Crystal	Symmetry	Functional	Result
K2Pt3S4	Fmmm	hybrid DFT (HSE06)	calculated E_g (direct) 2.45 eV
ordered AlSb0.5As0.5	#122	hybrid DFT (HSE06)	calculated E_g (direct) 1.83 eV
ordered Sn0.1Ge0.4Si0.5	#82	hybrid DFT (HSE06)	calculated E_g (direct) 1.70 eV; calculated band gap with SOC 0.97 eV
rhombohedral perovskite HgO3Ti	#161	hybrid DFT (HSE06)	calculated E_g (direct) 2.79 eV
As11Ga12Rb	#223	r²SCAN+rVV10	calculated E_g (direct) 1.47 eV
F6KV	#148	hybrid DFT (HSE06)	calculated E_g (direct) 5.07 eV
PdSe3Sr4	#166	DFT (r2SCAN)	calculated E_g (direct) 1.27 eV; calculated band gap with SOC 1.22 eV
GeS2	#137	r²SCAN+rVV10	calculated E_g (direct) 1.73 eV
F11NTa2Zn2	#67	hybrid DFT (HSE06)	calculated E_g (direct) 5.09 eV; calculated band gap with SOC 5.01 eV; D_calc 4.73 g/cm^3; signed distance to the hull of all other phases (positive above) 32 meV atom⁻¹
Zn2Ge2As3P	C2	hybrid DFT (HSE06)	calculated E_g (direct) 1.35 eV
AsBe4GdHg15Se19	#1	hybrid DFT (HSE06)	calculated E_g (direct) 0.91 eV
Ca2GaTaO6	P21/c	hybrid DFT (HSE06)	calculated E_g (direct) 6.19 eV; calculated band gap with SOC 6.02 eV
Zn3W3O8	P213	hybrid DFT (HSE06)	calculated E_g (direct) 2.23 eV; calculated band gap with SOC 2.04 eV
Cd4SnGe3N8	P1	DFT (r2SCAN)	calculated E_g (direct) 1.03 eV
Cd3N4W	#121	hybrid DFT (HSE06)	calculated E_g (direct) 2.87 eV; calculated band gap with SOC 2.03 eV
Ba2O3Ru	#71	hybrid DFT (HSE06)	calculated E_g (direct) 1.69 eV